Calculated properties

| Crystal | Space group | System | Method | WF [eV] | measured |
|---|---|---|---|---|---|
| MoSi₂ (100) surface | Pnma, no. 62 | - | r²SCAN | 5.01 | MoSi2 (I4/mmm): work function 4.73 eV |
| LiMg₄Cd₂Ga (101) surface | I4/mcm, no. 140 | - | r²SCAN | 3.75 | - |
| Zr₄N₃ (100) surface | I4/mmm, no. 139 | - | r²SCAN | 2.70 | - |
| ScS | P63/mmc | (10-12) surface | r²SCAN | 2.81 | - |
| Ta₄PtP (101) surface | P4/mcc, no. 124 | - | r²SCAN | 4.36 | - |
| Li₃Hg (111) surface | Pm3̄m, no. 221 | - | r²SCAN | 3.44 | - |
| MnNiSn (210) surface | F4̄3m, no. 216 | - | r²SCAN | 4.35 | - |
| Sc₂Al₅Si (112) surface | P4/mmm, no. 123 | - | r²SCAN+rVV10 | 4.36 | - |
| AgSn₂SbTe₂Se₂ (021) surface | Cmmm, no. 65 | - | r²SCAN+rVV10 | 4.24 | - |
| CaSi2Se2 | P-3m1 | (01-11) surface | r²SCAN+rVV10 | 4.36 | - |
| MgB₂C₂ (001) surface | Cmce, no. 64 | - | r²SCAN | 3.73 | - |
| SrRh₂Bi₂ (103) surface | P4/nmm, no. 129 | - | r²SCAN | 3.80 | - |
| ZrRhIn (303̄2) surface | P6̄2m, no. 189 | - | r²SCAN | 4.08 | - |
| Ni₂Ir₂Pt (107) surface | I4/mmm, no. 139 | no spin | GGA-PBEsol | 5.35 | - |
| Nb3W | Pmma | (012) surface | r²SCAN | 3.80 | - |
| MnFe3Ga | P21/m | (21-1) surface | r²SCAN | 4.51 | - |